Q: What does harmonic transition-state theory on optB88-vdW//rev-vdW-DF2 give for the loss of one H atom from adsorbed CH3CHOH to the W(110) surface, leaving CH3CHO* and H* (remark: the same calculation in rev-vdW-DF2 missed its lab check on barriers)?
A: The log10 of the forward rate coefficient in s⁻¹ at 200 °C is 8.0, the log10 of the forward rate coefficient in s⁻¹ at 300 °C is 8.9, the log10 of the forward rate coefficient in s⁻¹ at 400 °C is 9.5 and the log10 of the site-normalized backward rate constant in s⁻¹ at unit coverages, 300 °C is -3.2.

Q: What does harmonic transition-state theory on r²SCAN+rVV10//rev-vdW-DF2 give for the reaction HCOOH* → CHOH* + O* on Rh(111) (remark: the same calculation in rev-vdW-DF2 missed its lab check on barriers; the slab's lower magnetic state isn't used)?
A: The log10 of the forward rate coefficient in s⁻¹ at 200 °C is 1.2, the log10 of the forward rate coefficient in s⁻¹ at 300 °C is 3.1, the log10 of the forward rate coefficient in s⁻¹ at 400 °C is 4.4, the log10 of the site-normalized backward rate constant in s⁻¹ at unit coverages, 300 °C is 4.5 and the log10 of the fraction of gas-phase collisions with the surface that lead to reaction at 300 °C is -5.4.

Q: What does harmonic transition-state theory on optB88-vdW//rev-vdW-DF2 give for *CH2C(O)CHC(CH)O + *O → *CH2C(O)CHC(C)O + *OH on Ru(0001) (remark: the same calculation in rev-vdW-DF2 missed its lab check on barriers)?
A: The log10 of the forward reaction rate per site in s⁻¹ at unit coverages and 200 °C is -2.2, the log10 of the forward reaction rate per site in s⁻¹ at unit coverages and 300 °C is 0.6, the log10 of the forward reaction rate per site in s⁻¹ at unit coverages and 400 °C is 2.5 and the log10 of the site-normalized backward rate constant in s⁻¹ at unit coverages, 300 °C is 4.9.

Q: What does harmonic transition-state theory on rev-vdW-DF2 give for *CH3CH2C(O)CHCCHC + *O → *CH3CH2C(O)CHCCC + *OH on Ir(211) (remark: this method missed its lab check on barriers)?
A: The log10 of the forward reaction rate per site in s⁻¹ at unit coverages and 200 °C is -7.5, the log10 of the forward reaction rate per site in s⁻¹ at unit coverages and 300 °C is -3.7, the log10 of the forward reaction rate per site in s⁻¹ at unit coverages and 400 °C is -1.1 and the log10 of the site-normalized backward rate constant in s⁻¹ at unit coverages, 300 °C is -0.6.

Task: estimate the harmonic transition-state theory on RPBE//rev-vdW-DF2 result for the loss of one Br atom from adsorbed BH2Br to the Mo(321) surface, leaving BH2* and Br*.
Answer: log10 of the forward rate coefficient in s⁻¹ at 200 °C 12.7, log10 of the forward rate coefficient in s⁻¹ at 300 °C 12.7, log10 of the forward rate coefficient in s⁻¹ at 400 °C 12.7, log10 of the site-normalized backward rate constant in s⁻¹ at unit coverages, 300 °C -2.6 and log10 of the fraction of gas-phase collisions with the surface that lead to reaction at 300 °C 0.0

Task: estimate the harmonic transition-state theory on rev-vdW-DF2 result for H2O* dissociation to OH* and H* on C54-phase TiSi2(131) with mixed Si/Ti termination (indexed with a < b < c) (remark: this method missed its lab check on barriers).
Answer: log10 of the forward rate coefficient in s⁻¹ at 200 °C 9.0, log10 of the forward rate coefficient in s⁻¹ at 300 °C 9.6, log10 of the forward rate coefficient in s⁻¹ at 400 °C 10.0, log10 of the site-normalized backward rate constant in s⁻¹ at unit coverages, 300 °C 2.7 and log10 of the fraction of gas-phase collisions with the surface that lead to reaction at 300 °C 0.0

Task: estimate the harmonic transition-state theory on RPBE//rev-vdW-DF2 result for *CH3CH → *CH2CH + *H on Al3Ta(110) (Al-terminated).
Answer: log10 of the forward rate coefficient in s⁻¹ at 200 °C 0.2, log10 of the forward rate coefficient in s⁻¹ at 300 °C 2.4, log10 of the forward rate coefficient in s⁻¹ at 400 °C 3.9 and log10 of the site-normalized backward rate constant in s⁻¹ at unit coverages, 300 °C 8.0

Task: estimate the harmonic transition-state theory on r²SCAN+rVV10//rev-vdW-DF2 result for the reaction Ru(Me-amd)2(CO)* → Ru(Me-amd)(CO)* + Me-amd* on Al-terminated RuAl(100) (Me-amd: N,N'-dimethylacetamidinate) (remark: the same calculation in rev-vdW-DF2 missed its lab check on barriers; the barrier may be too low, as DFT didn't follow the whole path).
Answer: log10 of the forward rate coefficient in s⁻¹ at 200 °C 7.8, log10 of the forward rate coefficient in s⁻¹ at 300 °C 8.8, log10 of the forward rate coefficient in s⁻¹ at 400 °C 9.5 and log10 of the site-normalized backward rate constant in s⁻¹ at unit coverages, 300 °C 2.6